r2SCAN+SOC gives Cd2GaFe3 (P4/mmm, no. 123) a computed band gap of 0.00 eV.
DFT-PBEsol gives Ni3Pt4Co (I4/mmm, no. 139) a volume of 12.9 Å³ per atom.